r²SCAN run on Pt2CuIn4 [R-3m] finished: Im ε_inter at ħω = 3 eV = 13, Im ε_inter at ħω = 5 eV = 4.9
r²SCAN run on YAu2Zn [Fm-3m] finished: Im ε_inter at ħω = 0.5 eV = 81, Im ε_inter at ħω = 0.75 eV = 46, Im ε_inter at ħω = 1 eV = 32, Im ε_inter at ħω = 1.25 eV = 20, Im ε_inter at ħω = 1.5 eV = 11, Im ε_inter at ħω = 2 eV = 7.0